DFT results

Task: estimate the DFT-PBE result for Ti2RuAl3 in I-4m2 (+2.4% equibiaxial strain in (001)).
Answer: cell volume per atom 16.2 Å3/atom